At the HSE06-D3(BJ)//r²SCAN+rVV10 level, the reaction N-H* + N-Ta(NH2)4* → (N)2Ta(NH2)3* + NH3 (condensation; following N-H* + TaCl5 → N-TaCl4* + HCl and then N-TaCl4* + NH3 → N-TaCl3(NH2)* + HCl and then N-TaCl3(NH2)* + NH3 → N-TaCl2(NH2)2* + HCl and then N-TaCl2(NH2)2* + NH3 → N-TaCl(NH2)3* + HCl and then N-TaCl(NH2)3* + NH3 → N-Ta(NH2)4* + HCl; the grafted Ta is bonded to one N of the surface) on AlN(10-10), with one NH2 on each top Al and one H on each top N (0.93 nm² cell) (remark: not checked against measurements; a surface group had already gained or lost an atom, unlike in the equation; the starting fragment isn't quite the equation's) shows an activation barrier (from an intermediate) of 0.55 eV and a reverse barrier (from an intermediate) of 0.55 eV.
At the rev-vdW-DF2//r²SCAN+rVV10 level, the etch step (*Ge)2(*GeI)GeI + Br(g) → (*Ge)2GeIBr + *GeI• (Br• breaking the Ge-Ge dimer bond) on Ge(100)(2×1)-I, one I atop each dimer atom (lateral cell area of 1.28 nm²) (remark: r2SCAN+rVV10 missed its lab check on barriers; its electronic state is in doubt; semilocal DFT tends to lower or remove radicals' barriers; the etchant has already bound at the start; the saddle may be that of another motion) shows an activation barrier (from an intermediate) of 0.36 eV.